Simulation summary

Mg2TcB6F24 (space group R-3, #148) / r2SCAN+rVV10 (remark: the magnetic order is undecided) / net moment 0.15 μB/atom
Mg4SrLi6Si2Te2Se2 (space group R-3m, #166) / r2SCAN meta-GGA / net moment 0.00 μB/atom
Pt2Cu (space group P-3m1) / r2SCAN meta-GGA / net moment 0.00 μB/atom
HgSc2HfS6 (space group Imma) / r2SCAN meta-GGA / net moment 0.00 μB/atom
Sn2Th3Sr4As8 (space group R-3m, #166) / r2SCAN+rVV10 / net moment 0.00 μB/atom
Mo2LaSbO9 (space group C2/c, #15) / r2SCAN meta-GGA / net moment 0.00 μB/atom
Ta6MoN7 (space group P-6) / r2SCAN meta-GGA / net moment 0.00 μB/atom
Al8GaCu3O15 (space group Cm, #8) / r2SCAN meta-GGA / net moment 0.00 μB/atom
MgPb3Se4 (space group Cmmm, #65) / r2SCAN+rVV10 / net moment 0.00 μB/atom
BaB5C2N2H3 (space group Pc, #7) / r2SCAN meta-GGA / net moment 0.00 μB/atom
Rh16Co5Ge7 (space group P4/mmm, #123) / r2SCAN meta-GGA / net moment 0.61 μB/atom
AlScTh (space group I4/mmm, #139) / r2SCAN meta-GGA / net moment 0.00 μB/atom
GaAlSiO5 (space group Pnma) / r2SCAN meta-GGA / net moment 0.00 μB/atom
Fe2Co2NiAl5 (space group P4/mmm) / r2SCAN meta-GGA / net moment 0.00 μB/atom
RuOsSi2 (space group Fm-3m) / r2SCAN meta-GGA / net moment 0.00 μB/atom
Cd3Pd2 (space group C2/m, #12) / r2SCAN+rVV10 / net moment 0.00 μB/atom
HfSrTlSbO6 (space group F-43m, #216) / r2SCAN meta-GGA / net moment 0.00 μB/atom
SrBaSiS4 (space group Pnma, #62) / r2SCAN meta-GGA / net moment 0.00 μB/atom
Li6Cd2ZnSi3Se12 (space group I-4) / r2SCAN+rVV10 / net moment 0.00 μB/atom
ReC (space group Pm-3m, #221) / r2SCAN meta-GGA / net moment 0.00 μB/atom
MnHf3Se7 (space group P-3) / r2SCAN+U / net moment 0.00 μB/atom
Al3Rh4Mo23 (space group P4/mmm, #123) / r2SCAN meta-GGA / net moment 0.00 μB/atom
Ga4InHg4KSe6S6 (space group P1, #1) / r2SCAN meta-GGA / net moment 0.00 μB/atom
Sn2InPt6Ni3Sb6 (space group Cmcm, #63) / r2SCAN meta-GGA / net moment 0.00 μB/atom
W4Ti3CsSi14N28 (space group P-6, #174) / r2SCAN meta-GGA (remark: the magnetic order is undecided) / net moment 0.02 μB/atom
Sn8Sr8HF31 (space group P1, #1) / r2SCAN+rVV10 / net moment 0.00 μB/atom
CsPt2Sn (space group P63/mmc) / r2SCAN meta-GGA / net moment 0.00 μB/atom
Pd15Mn8Ge8F (space group F-43m, #216) / r2SCAN meta-GGA / net moment 1.09 μB/atom
Li2CsI3 (space group Cmcm, #63) / r2SCAN+rVV10 / net moment 0.00 μB/atom
BiGa16As15 (space group P-4m2, #115) / r2SCANh / net moment 0.00 μB/atom
GaAl2As3 (space group Cc) / r2SCAN+rVV10 / net moment 0.00 μB/atom
BiSbSe2S (space group C2/m) / r2SCAN+D4 / net moment 0.00 μB/atom